When bulk Au (Fm-3m) is measured, the band gap is 0 eV (a metal, no gap). A (111)-oriented surface of face-centered cubic gold (4.7 Å film) was studied in LDA, where its calculated band gap equals 0.00 eV.
TaWS<sub>3</sub>Se (space group P3m1) was studied in PBE+D3(BJ), where its average DOS within approximately ±0.4 eV of the Fermi level equals 0.357 states/eV per atom.
Measurements on SnO2 (P42/mnm) find an electron affinity of 4.5 eV. The (0001) surface of SnO2 (space group P3221) (10.4 Å film) was studied in HSE06@PBE, where its E<sub>vac</sub> − E<sub>CBM</sub> equals 5.36 eV.
Within PBE, a (101)-oriented surface of CuO (copper(II) oxide) (space group P4<sub>2</sub>/mmc) (7.7 Å film) is found to have a mean NN distance of 1.877 Å, a slab thickness d between the centres of the outermost atoms of 6.164 Å and a minimum nearest-neighbour distance of 1.838 Å.